{"formula": "pyrite-type RuS2", "case": "initially in the pyrite phase", "xc": "GW (G₀W₀@PBE)", "calculated Eg [eV]": 0.72, "expt.": "band gap = 1.3 eV (pyrite, indirect, approximate, optical absorption)"}
{"formula": "CuPt-ordered Ga2PAs", "sg": "R3m", "case": "+1% uniaxial strain along [11-20]", "xc": "PBE0@PBE", "calculated direct gap Eg,dir [eV]": 2.043, "expt.": "GaP0.5As0.5 (alloy, F-43m): smallest direct gap = 2.04 eV (polycrystal, 1e+17 carriers per cm³, 300 K, electroreflectance)"}
{"formula": "Ti2Au2Rb2PN3", "sg": "No. 42", "xc": "r²SCAN0", "calculated Eg [eV]": 2.04}
{"formula": "S", "sg": "No. 154", "case": "-3% uniaxial strain parallel to [1-100]", "xc": "GW (G₀W₀@PBE)", "calculated direct gap Eg,dir [eV]": 3.136}
{"formula": "AlSc3B2N6", "sg": "No. 38", "xc": "SevenNet-0 (machine-learned potential)", "remark": "doubtful: it includes the strain energy of another functional's geometry", "formation enthalpy [eV per atom]": -0.71}
{"formula": "ReO3-type WO3", "xc": "PET-OMAD-S (machine-learned potential)", "lowest zone-center optical phonon frequency (negative if imaginary) [cm⁻¹]": -192.8}
{"formula": "WMo2ReS8", "sg": "P3m1", "case": "-2% biaxial strain in the (0001) plane", "xc": "PBE+D3(BJ)", "atomic volume [Å³/atom]": 16.7}
{"formula": "L12 Sn3La", "sg": "No. 221", "xc": "PBEsol", "average Fermi velocity [10⁵ m/s]": 6.225}
{"formula": "Ge2SeTe", "case": "two-dimensional structure", "xc": "rev-vdW-DF2", "valence band maximum below the vacuum level [eV]": 4.48}
{"formula": "Ag2Ru", "sg": "No. 225", "xc": "PBEsol", "Fermi-level density of states [states/eV per atom]": 0.449, "spin polarization around the Fermi energy [%]": -44.99, "maximum site-projected spin moment [Bohr magnetons]": 1.619}
{"formula": "ZnCoFeCr", "sg": "No. 216", "xc": "LDA", "remark": "doubtful: the cells may be in different spin or electronic states, so their differences needn't come from the stated change", "maximum site-projected spin moment [Bohr magnetons]": 1.988}
{"formula": "AlGaIn2P4", "sg": "No. 115", "case": "+1% biaxial strain parallel to (001)", "xc": "GLLB-SC", "me* [mₑ]": 0.15}